r2SCAN meta-GGA gives Sr2SnPbSi in Pm (ε_biax = +1.2% in the (010) plane) a largest Pb–ligand distance in the first coordination shell of 2.718 Å and a perpendicular strain ε⊥ along the (010) normal of -0.503 %. r2SCAN meta-GGA gives Pb2O3 in P2_1/c (+3% [100] uniaxial strain) a largest Pb–ligand distance in the first coordination shell of 3.105 Å and an average Poisson strain of -0.754 %. r2SCAN meta-GGA predicts that ordered PbGe0.25Sn0.75 in Amm2 (ε_biax = -1.6% in the (010) plane) has a largest Pb–ligand distance in the first coordination shell of 2.980 Å and a perpendicular strain ε⊥ along the (010) normal of 1.209 %. r2SCAN meta-GGA predicts that Pb2CdS2Se in Cm (ε_biax = +3% in the (001) plane) has a largest Pb–ligand distance in the first coordination shell of 3.514 Å and a perpendicular strain ε⊥ along the (001) normal of -2.893 %. r2SCAN meta-GGA predicts that Cs2PbBr4 in C2/m (ε_biax = +2% in the (010) plane) has a largest Pb–ligand distance in the first coordination shell of 3.067 Å and a perpendicular strain ε⊥ along the (010) normal of -1.572 %. r2SCAN meta-GGA gives Sr3PbO4 in Amm2 (ε_biax = +4.5% in the (100) plane) a largest Pb–ligand distance in the first coordination shell of 3.166 Å and a perpendicular strain ε⊥ along the (100) normal of -2.390 %. HSE06 hybrid DFT predicts that ordered PbSe0.5Te0.5 in Pmm2 (+0.8% [010] uniaxial strain) has a largest Pb–ligand distance in the first coordination shell of 3.457 Å and an average Poisson strain of -0.076 %. r2SCAN meta-GGA predicts that CaZrPbO5 in P-1 (+1.2% [100] uniaxial strain) has a largest Pb–ligand distance in the first coordination shell of 2.423 Å and an average Poisson strain of -0.394 %. r2SCAN meta-GGA predicts that Sr2CaPbTe4 in P2/m (+1% [001] uniaxial strain) has a largest Pb–ligand distance in the first coordination shell of 3.288 Å and an average Poisson strain of -0.288 %. r2SCAN meta-GGA predicts that orthorhombic CsPbBr3 (-1.2% [100] uniaxial strain) has a largest Pb–ligand distance in the first coordination shell of 3.245 Å and an average Poisson strain of 0.394 %. r2SCAN meta-GGA predicts that AgPb2Br5 in C2/c (external pressure of 1 GPa) has a largest Pb–ligand distance in the first coordination shell of 3.475 Å and a dilatation ΔV/V of -2.972 %.